Relaxed structures from a DFT study of the reaction B2H6(g) → BH3* + BH3(g) (dissociative adsorption; one BH3 stays on the B atom) at the two atoms of one dimer (bare Ge and bare B) on otherwise H-covered Ge(001)-2×1

They can include metastable forms and reference structures, such as a clean host or a free molecule. Learned potentials proposed many of the starting structures, and made any amorphous part.

A slab (BGe111H46, net moment 1 μB), relaxed in r2SCAN+rVV10 with the first 64 atoms held:
158
Lattice="16.001 0 0 0 16.001 0 0 0 27.5" pbc="T T F"
H 2 0.829 6
H 6 0.829 6
H 10.001 0.829 6
H 14.001 0.829 6
H 2 3.171 6
H 6 3.171 6
H 10.001 3.171 6
H 14.001 3.171 6
H 2 4.829 6
H 6 4.829 6
H 10.001 4.829 6
H 14.001 4.829 6
H 2 7.171 6
H 6 7.171 6
H 10.001 7.171 6
H 14.001 7.171 6
H 2 8.83 6
H 6 8.83 6
H 10.001 8.83 6
H 14.001 8.83 6
H 2 11.172 6
H 6 11.172 6
H 10.001 11.172 6
H 14.001 11.172 6
H 2 12.83 6
H 6 12.83 6
H 10.001 12.83 6
H 14.001 12.83 6
H 2 15.172 6
H 6 15.172 6
H 10.001 15.172 6
H 14.001 15.172 6
Ge 2 2 7
Ge 6 2 7
Ge 10.001 2 7
Ge 14.001 2 7
Ge 2 6 7
Ge 6 6 7
Ge 10.001 6 7
Ge 14.001 6 7
Ge 2 10.001 7
Ge 6 10.001 7
Ge 10.001 10.001 7
Ge 14.001 10.001 7
Ge 2 14.001 7
Ge 6 14.001 7
Ge 10.001 14.001 7
Ge 14.001 14.001 7
Ge 0 2 8.414
Ge 4 2 8.414
Ge 8.001 2 8.414
Ge 12.001 2 8.414
Ge 0 6 8.414
Ge 4 6 8.414
Ge 8.001 6 8.414
Ge 12.001 6 8.414
Ge 0 10.001 8.414
Ge 4 10.001 8.414
Ge 8.001 10.001 8.414
Ge 12.001 10.001 8.414
Ge 0 14.001 8.414
Ge 4 14.001 8.414
Ge 8.001 14.001 8.414
Ge 12.001 14.001 8.414
Ge 4.032 0 9.823
Ge 7.974 0 9.828
Ge 12.034 0 9.823
Ge 15.969 0 9.824
Ge 4.032 4.001 9.825
Ge 7.97 4.002 9.825
Ge 12.043 3.999 9.818
Ge 15.966 4.003 9.826
Ge 4.025 8 9.822
Ge 7.956 8.001 9.813
Ge 12.031 8 9.822
Ge 15.967 8.001 9.818
Ge 4.032 12 9.825
Ge 7.97 11.999 9.825
Ge 12.043 12.001 9.818
Ge 15.966 11.998 9.826
Ge 1.999 4.001 11.149
Ge 10.012 3.985 11.137
Ge 1.994 8.001 11.148
Ge 9.984 8 11.128
Ge 1.999 12 11.149
Ge 10.012 12.016 11.137
Ge 2.001 0 11.15
Ge 10.009 0 11.157
Ge 6.002 0 11.322
Ge 13.999 0 11.325
Ge 6.002 4.002 11.327
Ge 13.998 4.013 11.333
Ge 5.993 8 11.318
Ge 14.005 8.001 11.317
Ge 6.002 11.999 11.327
Ge 13.998 11.988 11.333
Ge 2.001 2.001 12.512
Ge 10.009 2.001 12.517
Ge 1.991 6.001 12.512
Ge 10.002 6.004 12.492
Ge 1.991 10 12.512
Ge 10.003 9.996 12.492
Ge 2.001 14 12.512
Ge 10.009 14 12.517
Ge 6.001 2 12.787
Ge 14.001 2.006 12.783
Ge 5.989 6.01 12.789
Ge 13.973 6.019 12.797
Ge 5.989 9.991 12.788
Ge 13.973 9.982 12.797
Ge 6.002 14.001 12.787
Ge 14.001 13.995 12.783
Ge 0.118 2.001 14.071
Ge 3.881 2.001 14.074
Ge 8.124 1.999 14.072
Ge 11.889 2.038 14.082
Ge 0.105 6.004 14.068
Ge 3.87 6.002 14.073
Ge 8.112 5.994 14.071
Ge 11.864 6.162 14.119
Ge 11.866 9.84 14.118
Ge 0.106 9.998 14.067
Ge 3.871 9.998 14.074
Ge 8.112 10.007 14.07
Ge 0.118 14 14.071
Ge 3.881 14 14.074
Ge 8.124 14.002 14.072
Ge 11.889 13.963 14.083
B 11.114 8.001 14.694
Ge 9.081 8.001 15.078
Ge 0.75 0 15.332
Ge 3.246 0 15.334
Ge 8.763 0 15.332
Ge 11.26 0 15.332
Ge 0.746 4.005 15.33
Ge 3.241 4.001 15.334
Ge 8.754 4.003 15.327
Ge 11.244 4.084 15.322
Ge 0.745 8.001 15.332
Ge 3.238 8.001 15.336
Ge 11.245 11.918 15.322
Ge 0.746 11.997 15.33
Ge 3.242 12 15.334
Ge 8.754 11.998 15.327
H 0.215 -0.001 16.774
H 3.78 0.001 16.777
H 8.227 -0.001 16.775
H 11.782 0.001 16.78
H 0.212 4 16.773
H 3.776 4.004 16.776
H 8.216 4.013 16.767
H 11.771 4.065 16.769
H 0.21 8 16.775
H 3.776 8.001 16.777
H 11.772 11.937 16.768
H 0.212 12 16.773
H 3.777 11.998 16.776
H 8.216 11.986 16.767

A slab (B3Ge111H52, net moment 1 μB), relaxed in r2SCAN+rVV10 with the first 64 atoms held:
166
Lattice="16.001 0 0 0 16.001 0 0 0 27.5" pbc="T T F"
H 2 0.829 6
H 6 0.829 6
H 10.001 0.829 6
H 14.001 0.829 6
H 2 3.171 6
H 6 3.171 6
H 10.001 3.171 6
H 14.001 3.171 6
H 2 4.829 6
H 6 4.829 6
H 10.001 4.829 6
H 14.001 4.829 6
H 2 7.171 6
H 6 7.171 6
H 10.001 7.171 6
H 14.001 7.171 6
H 2 8.83 6
H 6 8.83 6
H 10.001 8.83 6
H 14.001 8.83 6
H 2 11.172 6
H 6 11.172 6
H 10.001 11.172 6
H 14.001 11.172 6
H 2 12.83 6
H 6 12.83 6
H 10.001 12.83 6
H 14.001 12.83 6
H 2 15.172 6
H 6 15.172 6
H 10.001 15.172 6
H 14.001 15.172 6
Ge 2 2 7
Ge 6 2 7
Ge 10.001 2 7
Ge 14.001 2 7
Ge 2 6 7
Ge 6 6 7
Ge 10.001 6 7
Ge 14.001 6 7
Ge 2 10.001 7
Ge 6 10.001 7
Ge 10.001 10.001 7
Ge 14.001 10.001 7
Ge 2 14.001 7
Ge 6 14.001 7
Ge 10.001 14.001 7
Ge 14.001 14.001 7
Ge 0 2 8.414
Ge 4 2 8.414
Ge 8.001 2 8.414
Ge 12.001 2 8.414
Ge 0 6 8.414
Ge 4 6 8.414
Ge 8.001 6 8.414
Ge 12.001 6 8.414
Ge 0 10.001 8.414
Ge 4 10.001 8.414
Ge 8.001 10.001 8.414
Ge 12.001 10.001 8.414
Ge 0 14.001 8.414
Ge 4 14.001 8.414
Ge 8.001 14.001 8.414
Ge 12.001 14.001 8.414
Ge 4.032 0 9.824
Ge 7.973 0 9.829
Ge 12.032 0 9.824
Ge 15.968 0 9.824
Ge 4.032 4.002 9.826
Ge 7.968 4.003 9.826
Ge 12.042 3.998 9.816
Ge 15.967 4.003 9.826
Ge 4.025 8 9.822
Ge 7.955 8 9.814
Ge 12.033 8 9.82
Ge 15.97 8 9.819
Ge 4.033 11.999 9.825
Ge 7.968 11.998 9.826
Ge 12.043 12.002 9.816
Ge 15.967 11.998 9.826
Ge 1.999 -0.001 11.15
Ge 10.012 3.983 11.136
Ge 9.985 8.003 11.125
Ge 10.013 12.02 11.134
Ge 10.007 0.001 11.159
Ge 2 4.002 11.151
Ge 1.996 7.999 11.152
Ge 2 11.999 11.15
Ge 6.001 0 11.325
Ge 13.997 -0.001 11.324
Ge 6 4.005 11.332
Ge 13.997 4.011 11.328
Ge 5.991 8 11.32
Ge 14.006 8.001 11.313
Ge 6.001 11.997 11.331
Ge 13.998 11.99 11.328
Ge 1.998 1.999 12.511
Ge 10.006 2.003 12.52
Ge 1.996 6 12.519
Ge 10.006 6.005 12.486
Ge 1.994 10 12.515
Ge 10.006 10.001 12.485
Ge 2 13.999 12.513
Ge 10.008 14 12.519
Ge 5.998 2.001 12.79
Ge 13.998 2.005 12.78
Ge 5.985 6.013 12.798
Ge 13.974 6.016 12.788
Ge 5.988 9.988 12.795
Ge 13.975 9.986 12.789
Ge 6 14 12.79
Ge 14 13.995 12.782
Ge 0.113 1.999 14.068
Ge 3.876 2 14.075
Ge 8.12 2.001 14.077
Ge 11.888 2.039 14.082
Ge 0.1 6 14.06
Ge 3.869 6.001 14.095
Ge 8.117 5.999 14.064
Ge 11.872 6.161 14.111
Ge 11.872 9.844 14.11
Ge 0.101 10 14.062
Ge 3.869 9.995 14.085
Ge 8.118 10.008 14.064
Ge 0.116 13.999 14.071
Ge 3.879 13.999 14.077
Ge 8.123 14.001 14.076
Ge 11.888 13.963 14.083
B 11.132 8.003 14.684
Ge 9.101 8.007 15.06
Ge 0.747 -0.001 15.331
Ge 3.242 -0.001 15.336
Ge 8.762 0.001 15.336
Ge 11.259 0.001 15.333
Ge 0.736 4.003 15.326
Ge 3.23 3.993 15.341
Ge 8.755 4.01 15.327
Ge 11.246 4.087 15.32
Ge 0.723 8 15.322
Ge 3.211 8.001 15.344
Ge 11.245 11.917 15.321
Ge 0.742 11.995 15.33
Ge 3.239 12 15.338
Ge 8.754 11.993 15.33
H 6.303 8.452 16.592
H 0.21 0 16.773
H 3.776 0.001 16.779
H 8.228 0 16.779
H 11.782 0.002 16.782
H 0.197 3.999 16.767
H 3.748 3.977 16.788
H 8.217 4.031 16.769
H 11.776 4.072 16.766
H 0.186 8 16.764
H 3.7 8.011 16.8
H 11.776 11.932 16.766
H 0.205 11.997 16.772
H 3.772 12 16.781
H 8.215 11.975 16.769
H 7.336 6.801 17.244
H 5.584 5.758 17.267
B 6.805 7.964 17.555
B 6.355 6.323 17.975
H 7.574 8.569 18.231
H 5.851 7.48 18.33
H 6.824 5.803 18.935

A slab (B3Ge111H52, net moment 1 μB), relaxed in r2SCAN+rVV10 with the first 64 atoms held:
166
Lattice="16.001 0 0 0 16.001 0 0 0 27.5" pbc="T T F"
H 2 0.829 6
H 6 0.829 6
H 10.001 0.829 6
H 14.001 0.829 6
H 2 3.171 6
H 6 3.171 6
H 10.001 3.171 6
H 14.001 3.171 6
H 2 4.829 6
H 6 4.829 6
H 10.001 4.829 6
H 14.001 4.829 6
H 2 7.171 6
H 6 7.171 6
H 10.001 7.171 6
H 14.001 7.171 6
H 2 8.83 6
H 6 8.83 6
H 10.001 8.83 6
H 14.001 8.83 6
H 2 11.172 6
H 6 11.172 6
H 10.001 11.172 6
H 14.001 11.172 6
H 2 12.83 6
H 6 12.83 6
H 10.001 12.83 6
H 14.001 12.83 6
H 2 15.172 6
H 6 15.172 6
H 10.001 15.172 6
H 14.001 15.172 6
Ge 2 2 7
Ge 6 2 7
Ge 10.001 2 7
Ge 14.001 2 7
Ge 2 6 7
Ge 6 6 7
Ge 10.001 6 7
Ge 14.001 6 7
Ge 2 10.001 7
Ge 6 10.001 7
Ge 10.001 10.001 7
Ge 14.001 10.001 7
Ge 2 14.001 7
Ge 6 14.001 7
Ge 10.001 14.001 7
Ge 14.001 14.001 7
Ge 0 2 8.414
Ge 4 2 8.414
Ge 8.001 2 8.414
Ge 12.001 2 8.414
Ge 0 6 8.414
Ge 4 6 8.414
Ge 8.001 6 8.414
Ge 12.001 6 8.414
Ge 0 10.001 8.414
Ge 4 10.001 8.414
Ge 8.001 10.001 8.414
Ge 12.001 10.001 8.414
Ge 0 14.001 8.414
Ge 4 14.001 8.414
Ge 8.001 14.001 8.414
Ge 12.001 14.001 8.414
Ge 4.032 0 9.823
Ge 7.974 0 9.828
Ge 12.035 0 9.823
Ge 15.969 0 9.824
Ge 4.031 4.001 9.825
Ge 7.97 4.002 9.823
Ge 12.045 3.999 9.819
Ge 15.965 4.003 9.826
Ge 4.024 8 9.822
Ge 7.955 8.001 9.811
Ge 12.032 8 9.823
Ge 15.967 8.001 9.818
Ge 4.032 12 9.825
Ge 7.971 11.999 9.824
Ge 12.045 12.001 9.819
Ge 15.965 11.998 9.827
Ge 10.012 3.982 11.134
Ge 9.982 8.001 11.126
Ge 1.998 11.999 11.149
Ge 10.013 12.017 11.136
Ge 2 0 11.15
Ge 10.009 0 11.157
Ge 1.998 4.002 11.15
Ge 1.993 8 11.15
Ge 6.002 0 11.322
Ge 13.999 0 11.326
Ge 6.003 4 11.324
Ge 14 4.015 11.335
Ge 5.993 8.001 11.316
Ge 14.006 8.001 11.318
Ge 6.003 12 11.324
Ge 13.999 11.986 11.336
Ge 2 2.001 12.513
Ge 10.009 2.001 12.517
Ge 1.987 6.001 12.515
Ge 9.996 6.002 12.485
Ge 1.989 10 12.514
Ge 10.001 9.996 12.49
Ge 2 14 12.512
Ge 10.01 13.999 12.517
Ge 6.002 2 12.786
Ge 14.002 2.006 12.784
Ge 5.989 6.007 12.783
Ge 13.976 6.021 12.801
Ge 5.991 9.994 12.784
Ge 13.976 9.98 12.803
Ge 6.002 14.001 12.786
Ge 14.002 13.995 12.784
Ge 0.119 2.002 14.073
Ge 3.881 2.001 14.074
Ge 8.123 1.998 14.072
Ge 11.889 2.039 14.083
Ge 0.106 6.006 14.079
Ge 3.874 5.999 14.068
Ge 8.109 5.992 14.067
Ge 11.86 6.16 14.107
Ge 11.864 9.841 14.116
Ge 0.108 9.995 14.077
Ge 3.875 10.001 14.068
Ge 8.11 10.009 14.068
Ge 0.118 13.999 14.072
Ge 3.881 14 14.074
Ge 8.124 14.002 14.072
Ge 11.889 13.962 14.083
B 11.099 8.001 14.674
Ge 9.072 8 15.075
Ge 0.751 0 15.332
Ge 3.247 0 15.333
Ge 8.763 0 15.332
Ge 11.26 0 15.332
Ge 0.747 4.004 15.335
Ge 3.243 4.002 15.333
Ge 8.754 4.003 15.327
Ge 11.244 4.085 15.321
Ge 0.766 8.001 15.337
Ge 3.255 8 15.327
Ge 11.246 11.917 15.323
Ge 0.747 11.997 15.333
Ge 3.244 11.999 15.333
Ge 8.755 11.997 15.328
H 0.216 -0.001 16.774
H 3.782 0.001 16.776
H 8.227 -0.001 16.774
H 11.782 0.001 16.78
H 0.217 3.995 16.779
H 3.782 4.006 16.774
H 8.215 4.015 16.767
H 11.773 4.071 16.766
H 12.573 7.773 16.817
H 0.272 8.002 16.791
H 3.796 8.001 16.767
H 13.914 9.312 16.755
H 11.776 11.939 16.767
H 0.215 12.001 16.777
H 3.782 11.996 16.774
H 8.216 11.985 16.768
H 14.079 6.424 17.058
B 13.14 8.76 17.474
B 13.244 7.022 17.661
H 12.3 9.36 18.063
H 13.809 8.007 18.325
H 12.47 6.468 18.374

A slab (B3Ge111H52, net moment 1 μB), relaxed in r2SCAN+rVV10 with the first 64 atoms held:
166
Lattice="16.001 0 0 0 16.001 0 0 0 27.5" pbc="T T F"
H 2 0.829 6
H 6 0.829 6
H 10.001 0.829 6
H 14.001 0.829 6
H 2 3.171 6
H 6 3.171 6
H 10.001 3.171 6
H 14.001 3.171 6
H 2 4.829 6
H 6 4.829 6
H 10.001 4.829 6
H 14.001 4.829 6
H 2 7.171 6
H 6 7.171 6
H 10.001 7.171 6
H 14.001 7.171 6
H 2 8.83 6
H 6 8.83 6
H 10.001 8.83 6
H 14.001 8.83 6
H 2 11.172 6
H 6 11.172 6
H 10.001 11.172 6
H 14.001 11.172 6
H 2 12.83 6
H 6 12.83 6
H 10.001 12.83 6
H 14.001 12.83 6
H 2 15.172 6
H 6 15.172 6
H 10.001 15.172 6
H 14.001 15.172 6
Ge 2 2 7
Ge 6 2 7
Ge 10.001 2 7
Ge 14.001 2 7
Ge 2 6 7
Ge 6 6 7
Ge 10.001 6 7
Ge 14.001 6 7
Ge 2 10.001 7
Ge 6 10.001 7
Ge 10.001 10.001 7
Ge 14.001 10.001 7
Ge 2 14.001 7
Ge 6 14.001 7
Ge 10.001 14.001 7
Ge 14.001 14.001 7
Ge 0 2 8.414
Ge 4 2 8.414
Ge 8.001 2 8.414
Ge 12.001 2 8.414
Ge 0 6 8.414
Ge 4 6 8.414
Ge 8.001 6 8.414
Ge 12.001 6 8.414
Ge 0 10.001 8.414
Ge 4 10.001 8.414
Ge 8.001 10.001 8.414
Ge 12.001 10.001 8.414
Ge 0 14.001 8.414
Ge 4 14.001 8.414
Ge 8.001 14.001 8.414
Ge 12.001 14.001 8.414
Ge 4.033 0 9.824
Ge 7.975 0 9.829
Ge 12.034 0 9.824
Ge 15.969 0 9.824
Ge 4.032 4.001 9.825
Ge 7.971 4.002 9.825
Ge 12.044 3.999 9.818
Ge 15.966 4.003 9.826
Ge 4.025 8.001 9.822
Ge 7.955 8 9.812
Ge 12.031 8 9.823
Ge 15.967 8.001 9.818
Ge 4.032 11.999 9.825
Ge 7.97 11.999 9.824
Ge 12.044 12.002 9.818
Ge 15.966 11.998 9.826
Ge 2.001 0 11.15
Ge 1.999 4.001 11.149
Ge 10.013 3.985 11.136
Ge 1.994 8.001 11.149
Ge 9.981 8.002 11.126
Ge 1.998 11.999 11.15
Ge 10.011 12.019 11.134
Ge 10.009 0 11.158
Ge 6.003 -0.001 11.323
Ge 13.999 0 11.325
Ge 6.003 4.001 11.326
Ge 13.999 4.013 11.333
Ge 5.993 8.001 11.318
Ge 14.005 8.001 11.316
Ge 6.003 11.999 11.326
Ge 13.999 11.987 11.333
Ge 2.001 2.001 12.512
Ge 10.01 2.002 12.518
Ge 1.99 6.001 12.513
Ge 9.999 6.005 12.49
Ge 1.989 10 12.514
Ge 9.998 10 12.486
Ge 2.001 14 12.512
Ge 10.009 13.999 12.518
Ge 6.002 2 12.787
Ge 14.002 2.006 12.784
Ge 5.99 6.008 12.786
Ge 13.975 6.019 12.797
Ge 5.991 9.993 12.788
Ge 13.975 9.982 12.797
Ge 6.003 14 12.788
Ge 14.001 13.995 12.783
Ge 0.119 2.002 14.071
Ge 3.881 2.001 14.074
Ge 8.124 1.999 14.073
Ge 11.89 2.039 14.085
Ge 0.106 6.005 14.071
Ge 3.872 6.002 14.071
Ge 8.111 5.994 14.07
Ge 11.866 6.16 14.114
Ge 11.862 9.841 14.107
Ge 0.105 9.996 14.073
Ge 3.872 9.999 14.071
Ge 8.113 10.007 14.07
Ge 0.118 13.999 14.071
Ge 3.881 13.999 14.074
Ge 8.125 14 14.075
Ge 11.889 13.96 14.083
B 11.104 8 14.671
Ge 9.075 8 15.084
Ge 0.751 0 15.331
Ge 3.246 0 15.333
Ge 8.764 -0.001 15.333
Ge 11.261 -0.001 15.332
Ge 0.747 4.004 15.331
Ge 3.242 4.002 15.333
Ge 8.753 4.004 15.328
Ge 11.243 4.086 15.323
Ge 0.752 8 15.337
Ge 3.243 8 15.332
Ge 11.248 11.914 15.322
Ge 0.745 11.996 15.332
Ge 3.241 11.999 15.333
Ge 8.758 11.994 15.331
H 0.216 -0.001 16.773
H 3.781 0.001 16.776
H 8.228 0 16.775
H 11.783 -0.001 16.78
H 0.213 3.999 16.774
H 3.779 4.005 16.774
H 8.216 4.016 16.769
H 11.772 4.076 16.769
H 0.236 7.998 16.783
H 3.784 8.001 16.772
H 11.786 11.93 16.764
H 0.212 12.001 16.775
H 3.778 11.997 16.775
H 8.219 11.982 16.772
H 12.009 8.232 17.081
H 13.613 9.478 17.233
B 13.119 8.512 17.725
H 13.731 7.504 17.878
H 10.829 9.585 18.048
B 11.437 8.576 18.213
H 10.936 7.611 18.695
H 12.553 8.845 18.864

A slab (B2Ge111H49, net moment 1 μB), relaxed in r2SCAN+rVV10 with the first 64 atoms held:
162
Lattice="16.001 0 0 0 16.001 0 0 0 27.5" pbc="T T F"
H 2 0.829 6
H 6 0.829 6
H 10.001 0.829 6
H 14.001 0.829 6
H 2 3.171 6
H 6 3.171 6
H 10.001 3.171 6
H 14.001 3.171 6
H 2 4.829 6
H 6 4.829 6
H 10.001 4.829 6
H 14.001 4.829 6
H 2 7.171 6
H 6 7.171 6
H 10.001 7.171 6
H 14.001 7.171 6
H 2 8.83 6
H 6 8.83 6
H 10.001 8.83 6
H 14.001 8.83 6
H 2 11.172 6
H 6 11.172 6
H 10.001 11.172 6
H 14.001 11.172 6
H 2 12.83 6
H 6 12.83 6
H 10.001 12.83 6
H 14.001 12.83 6
H 2 15.172 6
H 6 15.172 6
H 10.001 15.172 6
H 14.001 15.172 6
Ge 2 2 7
Ge 6 2 7
Ge 10.001 2 7
Ge 14.001 2 7
Ge 2 6 7
Ge 6 6 7
Ge 10.001 6 7
Ge 14.001 6 7
Ge 2 10.001 7
Ge 6 10.001 7
Ge 10.001 10.001 7
Ge 14.001 10.001 7
Ge 2 14.001 7
Ge 6 14.001 7
Ge 10.001 14.001 7
Ge 14.001 14.001 7
Ge 0 2 8.414
Ge 4 2 8.414
Ge 8.001 2 8.414
Ge 12.001 2 8.414
Ge 0 6 8.414
Ge 4 6 8.414
Ge 8.001 6 8.414
Ge 12.001 6 8.414
Ge 0 10.001 8.414
Ge 4 10.001 8.414
Ge 8.001 10.001 8.414
Ge 12.001 10.001 8.414
Ge 0 14.001 8.414
Ge 4 14.001 8.414
Ge 8.001 14.001 8.414
Ge 12.001 14.001 8.414
Ge 4.035 0 9.825
Ge 7.977 0 9.83
Ge 12.035 0 9.824
Ge 15.97 0 9.824
Ge 4.031 4.002 9.825
Ge 7.969 4.001 9.824
Ge 12.044 3.999 9.818
Ge 15.962 4.004 9.829
Ge 4.023 8 9.821
Ge 7.958 8.001 9.81
Ge 12.035 8 9.818
Ge 15.969 8.001 9.817
Ge 4.031 12 9.825
Ge 7.969 12 9.824
Ge 12.044 12.001 9.818
Ge 15.962 11.997 9.829
Ge 2.002 0 11.15
Ge 1.997 4.001 11.15
Ge 10.011 3.98 11.134
Ge 9.987 8 11.12
Ge 1.997 12 11.15
Ge 10.01 12.021 11.135
Ge 10.01 0 11.161
Ge 1.994 8.001 11.15
Ge 6.005 0 11.326
Ge 14 0 11.325
Ge 6.002 4 11.326
Ge 13.994 4.016 11.338
Ge 5.995 8.001 11.311
Ge 14.007 8 11.313
Ge 6.002 12.002 11.325
Ge 13.995 11.984 11.339
Ge 2.001 2.001 12.512
Ge 10.014 2.002 12.523
Ge 1.989 6.001 12.514
Ge 10.023 6 12.473
Ge 1.989 10 12.514
Ge 10.024 10 12.474
Ge 2.001 14.001 12.512
Ge 10.014 13.999 12.523
Ge 6.005 2.001 12.792
Ge 14 2.005 12.784
Ge 5.991 6.011 12.781
Ge 13.958 6.027 12.801
Ge 5.991 9.99 12.781
Ge 13.959 9.974 12.8
Ge 6.005 14 12.792
Ge 14 13.996 12.784
Ge 8.136 5.961 14.033
Ge 8.135 10.04 14.033
Ge 0.118 2.001 14.07
Ge 3.882 2.001 14.075
Ge 8.129 2.003 14.079
Ge 11.893 2.043 14.09
Ge 0.098 6.006 14.068
Ge 3.873 6.002 14.074
Ge 11.834 6.189 14.105
Ge 11.836 9.812 14.105
Ge 0.099 9.996 14.068
Ge 3.873 9.999 14.075
Ge 0.118 14 14.07
Ge 3.882 14 14.075
Ge 8.129 13.999 14.079
Ge 11.893 13.958 14.09
B 11.258 8.001 15.01
Ge 8.911 8.001 15.124
Ge 0.751 0 15.331
Ge 3.246 0 15.334
Ge 8.769 0 15.337
Ge 11.267 0 15.334
Ge 0.744 4.005 15.328
Ge 3.24 4.001 15.334
Ge 8.784 4.001 15.338
Ge 11.273 4.099 15.323
Ge 0.745 8.001 15.333
Ge 3.24 8.001 15.337
Ge 11.274 11.902 15.322
Ge 0.744 11.996 15.328
Ge 3.241 12 15.334
Ge 8.784 12 15.337
H 11.666 8 16.238
B 10.384 8.004 16.647
H 0.215 -0.001 16.773
H 3.781 0.001 16.777
H 8.234 0 16.779
H 11.786 0.001 16.783
H 0.212 3.999 16.772
H 3.775 4.005 16.776
H 8.218 4.041 16.767
H 11.783 4.06 16.775
H 0.214 8 16.777
H 3.778 8.001 16.778
H 11.783 11.943 16.775
H 0.212 12 16.772
H 3.775 11.997 16.776
H 8.219 11.958 16.766
H 10.278 6.966 17.233
H 10.282 9.046 17.228

A slab (B2Ge111H49, net moment 1 μB), relaxed in r2SCAN+rVV10 with the first 64 atoms held:
162
Lattice="16.001 0 0 0 16.001 0 0 0 27.5" pbc="T T F"
H 2 0.829 6
H 6 0.829 6
H 10.001 0.829 6
H 14.001 0.829 6
H 2 3.171 6
H 6 3.171 6
H 10.001 3.171 6
H 14.001 3.171 6
H 2 4.829 6
H 6 4.829 6
H 10.001 4.829 6
H 14.001 4.829 6
H 2 7.171 6
H 6 7.171 6
H 10.001 7.171 6
H 14.001 7.171 6
H 2 8.83 6
H 6 8.83 6
H 10.001 8.83 6
H 14.001 8.83 6
H 2 11.172 6
H 6 11.172 6
H 10.001 11.172 6
H 14.001 11.172 6
H 2 12.83 6
H 6 12.83 6
H 10.001 12.83 6
H 14.001 12.83 6
H 2 15.172 6
H 6 15.172 6
H 10.001 15.172 6
H 14.001 15.172 6
Ge 2 2 7
Ge 6 2 7
Ge 10.001 2 7
Ge 14.001 2 7
Ge 2 6 7
Ge 6 6 7
Ge 10.001 6 7
Ge 14.001 6 7
Ge 2 10.001 7
Ge 6 10.001 7
Ge 10.001 10.001 7
Ge 14.001 10.001 7
Ge 2 14.001 7
Ge 6 14.001 7
Ge 10.001 14.001 7
Ge 14.001 14.001 7
Ge 0 2 8.414
Ge 4 2 8.414
Ge 8.001 2 8.414
Ge 12.001 2 8.414
Ge 0 6 8.414
Ge 4 6 8.414
Ge 8.001 6 8.414
Ge 12.001 6 8.414
Ge 0 10.001 8.414
Ge 4 10.001 8.414
Ge 8.001 10.001 8.414
Ge 12.001 10.001 8.414
Ge 0 14.001 8.414
Ge 4 14.001 8.414
Ge 8.001 14.001 8.414
Ge 12.001 14.001 8.414
Ge 4.031 0 9.823
Ge 7.973 0 9.83
Ge 12.035 0 9.825
Ge 15.968 0 9.825
Ge 4.032 4.002 9.825
Ge 7.97 4.006 9.83
Ge 12.047 4.001 9.821
Ge 15.968 4.002 9.825
Ge 4.022 8.001 9.82
Ge 7.946 8.001 9.809
Ge 12.038 8 9.82
Ge 15.969 8.001 9.816
Ge 4.031 12 9.824
Ge 7.97 11.995 9.83
Ge 12.047 11.998 9.822
Ge 15.967 11.999 9.825
Ge 2 0 11.15
Ge 2 4.002 11.15
Ge 10.016 3.984 11.142
Ge 1.994 8.001 11.149
Ge 9.98 7.998 11.108
Ge 10.015 12.016 11.144
Ge 10.008 0 11.157
Ge 1.999 12 11.15
Ge 5.999 0.001 11.322
Ge 13.998 0 11.328
Ge 6.001 4.003 11.329
Ge 14.003 4.012 11.333
Ge 5.987 8 11.317
Ge 14.01 8.001 11.315
Ge 6 12.001 11.328
Ge 14.003 11.989 11.334
Ge 2 2.001 12.512
Ge 10.007 2.001 12.523
Ge 1.992 6.002 12.513
Ge 9.991 6.017 12.483
Ge 1.992 10 12.513
Ge 9.995 9.978 12.486
Ge 2 14.001 12.512
Ge 10.008 14 12.524
Ge 6.001 2.001 12.788
Ge 14 2.007 12.786
Ge 5.99 6.012 12.79
Ge 13.978 6.019 12.793
Ge 5.987 9.991 12.787
Ge 13.979 9.982 12.794
Ge 6.001 14.003 12.787
Ge 14 13.995 12.787
Ge 0.119 2.002 14.072
Ge 3.88 2.002 14.074
Ge 8.12 2.005 14.075
Ge 11.888 2.045 14.088
Ge 0.107 6.005 14.069
Ge 3.871 6.004 14.074
Ge 8.111 6.02 14.065
Ge 11.869 6.172 14.107
Ge 11.873 9.831 14.112
Ge 0.108 9.997 14.069
Ge 3.871 9.998 14.075
Ge 8.108 9.99 14.062
Ge 0.119 14 14.072
Ge 3.88 14 14.074
Ge 8.12 14 14.075
Ge 11.888 13.958 14.089
B 11.105 8.002 14.681
Ge 9.049 8.005 15.177
Ge 0.751 0.001 15.332
Ge 3.246 0.001 15.334
Ge 8.757 0.002 15.334
Ge 11.256 0.001 15.336
Ge 0.748 4.005 15.33
Ge 3.243 4.003 15.334
Ge 8.736 4.024 15.317
Ge 11.226 4.098 15.316
Ge 0.748 8.001 15.333
Ge 3.242 8.001 15.34
Ge 11.226 11.906 15.317
Ge 0.748 11.997 15.33
Ge 3.244 12 15.334
Ge 8.736 11.981 15.318
H 0.214 0 16.773
H 3.782 0.001 16.775
H 8.224 0 16.776
H 11.777 0.002 16.784
H 0.212 4.001 16.772
H 3.78 4.005 16.775
H 8.196 4.035 16.754
H 11.768 4.097 16.755
H 0.21 8 16.774
H 3.783 8.002 16.777
H 11.767 11.908 16.757
H 0.212 12 16.772
H 3.781 11.999 16.775
H 8.193 11.968 16.754
H 7.286 8.068 17.295
B 8.486 8.059 17.324
H 9.041 7.016 17.574
H 9.059 9.089 17.576
